| Formula | Space group | Theory | E_f [eV per atom] | expt. |
|---|---|---|---|---|
| CsCu3Te2 | #12 | r2SCAN | -0.41 | - |
| Sc2PI2 | #164 | LDA | -1.48 | - |
| TlSbS2 | #91 | HSE06 | -0.34 | - |
| HgBe2F6 | C2/c | r2SCAN | -2.84 | - |
| TiRuP | #189 | r2SCAN | -1.10 | - |
| monoclinic NiP2 | #15 | PBEsol | -0.43 | formation enthalpy = -40 kcal/mol (298 K) |
| Cu2ZrS3 | #51 | r2SCAN | -0.98 | - |
| YIrC | #123 | LDA | -0.48 | - |